First-principles data

| Crystal | Symmetry | Theory | Formation energy [eV/atom] |
|---|---|---|---|
| ZrSnSi2Se6 | R3 | r2SCAN+rVV10 | -0.8 |